Computed values

Al₂CuAg₂ (Immm), (001) in-plane biaxial strain of +1% by PET-MAD-S 1.6 (machine-learned potential) -> strain energy per atom 1.365 meV atom⁻¹, average in-plane normal stress (+ tensile, − compressive) 1.425 GPa
SnSi₂CGe₂ (Imm2), (010) in-plane biaxial strain of +2.4% by PET-OMAD-S (machine-learned potential) -> strain energy per atom 12.20 meV atom⁻¹, average in-plane normal stress (+ tensile, − compressive) 4.242 GPa
ordered Hf₀.₅Zr₀.₅ (P6̄m2), (0001) in-plane biaxial strain of -3% by PET-OMat-S (machine-learned potential) -> strain energy per atom 23.88 meV atom⁻¹, average in-plane normal stress (+ tensile, − compressive) -5.591 GPa
TiNbSr₂O₆ (P4/mmm), (110) in-plane biaxial strain of -3% by DFT-PBEsol -> strain energy per atom 26.40 meV atom⁻¹, average in-plane normal stress (+ tensile, − compressive) -11.71 GPa
wurtzite boron nitride, (101̄0) in-plane biaxial strain of +1.6% by revPBE -> strain energy per atom 9.502 meV atom⁻¹, average in-plane normal stress (+ tensile, − compressive) 15.23 GPa
VTi₂WSi₄ (Pmm2), (001) in-plane biaxial strain of -2.25% by SevenNet-l3i5 (machine-learned potential) (remark: doubtful: it relaxed to a cell whose proportions differ from the given one's by over 8%) -> strain energy per atom 13.05 meV atom⁻¹, average in-plane normal stress (+ tensile, − compressive) -6.413 GPa
W₂InCuO₈ (P2), uniaxially strained by +1% along [001] by DFT-PBEsol -> strain energy per atom 0.543 meV atom⁻¹
AlAg (Pmmn), (010) in-plane biaxial strain of +2.4% by EAM (force field) (remark: doubtful: it relaxed to a cell whose proportions differ from the given one's by over 8%) -> strain energy per atom 5.044 meV atom⁻¹, average in-plane normal stress (+ tensile, − compressive) 1.821 GPa
ordered Cd₀.₂Hg₀.₈Te (I4̄m2), (100) in-plane biaxial strain of +0.75% by Stillinger-Weber (force field) -> strain energy per atom 0.778 meV atom⁻¹, average in-plane normal stress (+ tensile, − compressive) 0.492 GPa
Hf2ZrSe4Te2 (C2/m), +3.6% biaxial strain in the (100) plane by PBE+D3(BJ) -> strain energy per atom 14.00 meV atom⁻¹, average in-plane normal stress (+ tensile, − compressive) 2.268 GPa
NaHZnSiO₄ (P2₁2₁2₁), (100) in-plane biaxial strain of +0.75% by DFT-PBEsol -> strain energy per atom 0.426 meV atom⁻¹, average in-plane normal stress (+ tensile, − compressive) 1.076 GPa
ordered Ge₀.₃₇₅Si₀.₆₂₅ (Cmm2), uniaxial strain ∥ [010]: +1.6%, transverse dimensions constant by DFT-r2SCAN -> strain energy per atom 2.877 meV atom⁻¹, uniaxial stress (tension positive) 2.816 GPa